Simulation summary

Sr2CuBi (space group Fm-3m), temperature: 300, bands: hse06, carriers: electrons, doping: 19; strained cells' stresses (r²SCAN+rVV10); longitudinal modulus used as AMSET input 65 GPa
HgV2O6 (space group Pbcn); r²SCAN+U; formation energy from the elements -1.9 eV/atom
Mg3P8 (space group C2); r²SCAN; magnetic moment 0.0 Bohr magnetons per atom
VO2F (space group Cc), (3 1 0) surface plane; r²SCAN (remark: may be polar); specific surface energy 0.5 J/m2
Mg2GaSbN4 (space group Pc); r²SCAN; magnetic moment 0.0 Bohr magnetons per atom
KNaTaWO6 (space group R3m); r²SCAN; lowest principal value of ρe-ph at 300 K from the r2SCAN functional 18.06 μΩ·cm; ρ_max/ρ_min over crystal directions in r2SCAN 2.70; phonon-limited resistivity at 77 K from the Ziman formula (r2SCAN) 1.51 μΩ·cm; temperature coefficient of the phonon-limited resistivity at 300 K in r2SCAN 0.490 % per K; Drude momentum relaxation time at T = 300 K calculated with r²SCAN 19.6 fs; r2SCAN plasma frequency 3.31 eV
BiInTe2 (space group R3m); r²SCAN; magnetic moment 0.0 Bohr magnetons per atom
MgIn6Te7 (space group R-3); r²SCAN; bulk elastic modulus 46 GPa